Computed values

1. a-SiO$_2$ with Si-CH$_3$ species at an areal density of 4.1 nm⁻², etch step (*O)3Si(CH3) + HF(g) → (*O)2SiF(CH3) + *OH (HF breaking the Si-O back bond), initial d(Si-O) = 1.61, 1.64, 1.66 Å and d(Si-C) = 1.84 Å at the reacting Si, 1.66 Å bond broken, cell area 1.45 nm²: HSE06-D3(BJ)//r2SCAN+rVV10 (remark: not checked against measurements; one patch of a glass that a learned potential made; one site of one small amorphous model) initial-state adsorption energy E$_{ad}$ (negative for binding) -0.40 eV, relative energy of the product at the best site found (separated reactants as zero) -1.81 eV
2. Cl-terminated Si(001)-(2×1), reaction GeH2(g) + Cl* → GeH2Cl* (insertion in a surface bond) at a surface Ge atom next to Si, slab model with a 2.36 nm² lateral cell: ωB97M-V//r2SCAN+rVV10 (remark: not checked against measurements) pre-reaction adsorption energy, negative when bound -0.48 eV, E$_{rxn}$ (product vs. separated reactants) -2.08 eV
3. bare Si(100), with buckled dimers (p(2×2)), reaction N2H4 → NHNH2* + H* (dissociative adsorption), simulation box cross-sectional area: 1.18 nm2: RPBE//r2SCAN+rVV10 (remark: not checked against measurements) reactant E$_{ad}$ (negative for exothermic adsorption) -1.09 eV, energy change on forming the product from the separated reactants -1.42 eV, reaction energy (from the separated reactants to the product, at the best site found) -1.83 eV
4. β-Si$_3$N$_4$(0001) surface with 6.0 NH$_2$/nm² and 6.0 NH/nm², reaction N-H* + SiH3(NSi2H6) → N-SiH2(NSi2H6)* + H2 (first ligand exchange), slab model with a 1.50 nm² lateral cell: RPBE//r2SCAN+rVV10 (remark: not checked against measurements) pre-reaction adsorption energy, negative when bound 0.38 eV, overall reaction energy, from separated reactants to separated products 0.08 eV, overall reaction energy at the best site found, separated reactants to separated products -0.15 eV, energy change from separated reactants to products still adsorbed on the surface 0.28 eV
5. otherwise H-terminated 4H-SiC(11$\bar{2}$0), reaction Al(CH3)3(g) → Al(CH3)2* + CH3* (dissociative adsorption; Al(CH3)2 goes to the C atom and CH3 to the Si atom) at two bonded surface atoms (bare Si and bare C), slab model with a 1.07 nm² lateral cell: ωB97M-V//r2SCAN+rVV10 (remark: not checked against measurements) pre-reaction adsorption energy, negative when bound -0.96 eV, E$_{rxn}$ (product vs. separated reactants) -3.46 eV
6. H-covered Ge(110), reaction SnCl2(g) + H* → SnHCl2* (insertion in a surface bond) at a surface Ge atom, 1.36 nm² cell: HSE06-D3(BJ)//r2SCAN+rVV10 (remark: not checked against measurements) pre-reaction adsorption energy, negative when bound -0.80 eV, E$_{rxn}$ (product vs. separated reactants) -0.86 eV